{"compound": "[1-10] asymmetric tilt Σ3 (11-1)/(-1-15) GB of C (diamond structure)", "method": "r2SCAN", "remark": "a lower structure may exist; the boundary was relaxed in a higher electronic state", "radius of the largest interstitial hole, to the nearest nucleus [Å]": 1.87}
{"compound": "the gas-phase dissociative electron attachment e⁻ + SiMe2Cl2 → SiMeCl2 + CH3⁻", "method": "r2SCAN-D4//ωB97X-D3(BJ)", "remark": "not checked against measurements", "thermochemical threshold energy at 0 K [eV]": 3.78}